InP(111)A-2×2, otherwise clean, reaction C(CH3)3* → H* + CH2C(CH3)2(g) (β-hydride elimination; the group's β H atom goes to the In atom that bore the alkyl) at two bonded surface atoms (In-C(CH3)3 and bare P), slab model with a 1.80 nm² lateral cell by r2SCAN+rVV10 (remark: not checked against measurements) => energy of reaction to the separated products 1.25 eV, surface reaction energy excluding product desorption 0.52 eV, E_des of the gaseous product 0.74 eV
C49-TiSi2(021), Si-terminated, with one Si at 0.3 Å depth replaced by Pd, cell axes ordered a < c < b by r2SCAN+rVV10 on rescaled rev-vdW-DF2 geometries (remark: the same calculation in rev-vdW-DF2 missed its lab check on pure metals; the real surface would probably be partly covered by its own adatoms) => Pd_Si defect formation energy with chemical potentials from solid Pd and solid Si -0.33 eV, impurity segregation energy, E(this site) − E(same site type 5.1 Å deep) -0.42 eV
a-In-Zn-O (cation ratio In:Zn = 1:2), Zn atom (bonded to 4 O at 1.93 to 2.03 Å), quenched structure 7, no defects by LAK on r2SCAN geometries (remark: such values missed their lab check; a learned potential made the glass; the sign means little, as η is near 1) => ⁶⁷Zn quadrupolar coupling constant C_Q 17.0 MHz
α-cristobalite SiO2(101) with 4.9 single silanols per nm², reaction O-SiH(NMe2)2* + OH → O-SiH(NMe2)(NMeCH2)* + H2O (hydrogen abstraction by a radical; following O-H* + SiH(NMe2)3 → O-SiH(NMe2)2* + HNMe2; the grafted Si is bonded to one O of the surface), 1.63 nm² cell by r2SCAN+rVV10 (remark: not checked against measurements; no saddle was found; the barrier from the intact adsorbed state is unknown) => barrier height relative to the starting point of the path 0.00 eV, maximum rise in energy from any state to a later one on the full reaction and desorption profile 0.78 eV
aqueous Zn-S scission with HCl as the etching species (Zn(OH)(H2O)2-SH cluster for ZnS), 3 additional explicit water molecules, 1 M pre-associated etchant, alternative to the lowest pathway found, incoming group binds to the metal first by ωB97M-V/SMD//B3LYP-D4 (remark: this method missed its lab check; the metal has fewer neighbors than in many solids, so may react far more easily than its film; the metal may hold too few waters; ωB97M-V's barriers on metals are below measured ones) => maximum Gibbs energy rise from the reactants or any minimum to a later transition state at 25 °C 76.3 kJ mol⁻¹
a-Ga-Zn-O (cation ratio Ga:Zn = 5:1), O atom (bonded to 3 Ga; 3.07 Å from the defect) at interstitial H (charge +1; as a hydroxyl; nearest metals Ga at 2.4 Å, Ga at 2.4 Å, Ga at 2.6 Å, Zn at 2.7 Å and Zn at 3.1 Å) by r2SCAN (remark: not checked against measurements; a learned potential made the glass; without the cell's charged background, about 0.2 eV higher per unit of positive charge; with the core hole its sign may differ) => initial-state O 1s core-level shift (CLS) from the mean O binding energy in the defect-free film 0.58 eV, change in the atom's initial-state O 1s binding energy on introducing the defect -0.20 eV
HfO2 (space group Pca21), Mg on Hf's site next to Mg on Hf's site, charge -1, spin 1/2, about C1 symmetry, nucleus: O with 1 O at 1.33 Å, 1 Mg at 2.06 Å and 1 Hf at 2.30 Å, with the most spin by PBEsol on HSE06 geometries (remark: this charge is never the stable one; the electron may be partly the host's own) => isotropic hyperfine parameter a for ¹⁷O -18.2 MHz, axial component of the ¹⁷O hyperfine tensor, (A∥ − A_iso)/2 -70.1 MHz, N↑ − N↓ in the atom's Voronoi cell 0.412 electrons
anatase TiO2 co-doped with 2 La and 1 W on Ti sites per 8 formula units, energetically most favorable arrangement found, stress-free cell (P1), referred to ideal anatase axes with a ≤ b, mechanically clamped single-domain response at 0 K by PBEsol (remark: the same calculation in r2SCAN+rVV10 missed its lab check; the anatase cell is probably only metastable; the anatase cell is partly reconstructed) => mean static relative permittivity 19.6, static dielectric constant ε_0 in the a direction 25.8, ε_b(0) 16.3